Computed values

Formula; Space group; Method; Remark; Energy relative to the ordered I-42m structure [meV/atom]
Na2InGaTe4; Amm2, orthorhombic; PBE0; doubtful: it includes the strain energy of another functional's geometry; 6.382
NaHg2GaS4; C2, monoclinic; optB88-vdW; doubtful: it includes the strain energy of another functional's geometry; 20.24